DFT results

- Ir3Ni4 [I4/mmm], neutral Ni-on-Ir antisite (next to 4 Ir and 8 Ni), 35-atom cell: PBEsol (remark: doubtful: the average over energy may be far from the value at the Fermi level itself, and can even change the other way) density of states within about 0.4 eV of the Fermi level 1.585 states/eV per atom
- Zn<sub>2</sub>Pt<sub>3</sub>(10-11) slab [R-3m], film thickness 9.7 Å: r2SCAN+SOC work function 4.87 eV
- BaP<sub>2</sub>O<sub>4</sub>H<sub>4</sub> [Ccce]: DD-RSH-CAM calculated widest gap near the Fermi level 8.909 eV, calculated gap between filled and empty levels 8.909 eV
- calcium tungstate [I4<sub>1</sub>/a]: HISS calculated widest gap near the Fermi level 6.707 eV, calculated gap between filled and empty levels 6.707 eV